Computed values

Calculations on Nb2BiCsO7 (P4/mmm, tetragonal) with DFT (PBE) (remark: doubtful: it includes the strain energy of another functional's geometry) yield a formation energy of -2.26 eV per atom.

Calculations on Ca2Hg2CTe (P-6) with MACE-MPA-0 (machine-learned potential) yield a formation energy of -0.03 eV per atom.

Calculations on InScYN3 (C2/m, monoclinic) (C2/m order with 57% unlike pairs) with SevenNet-0 (machine-learned potential) yield a formation energy of -1.14 eV per atom.

With RPBE, we obtain for PtTi2 (Immm) (remark: doubtful: it includes the strain energy of another functional's geometry) a formation energy of -0.25 eV per atom.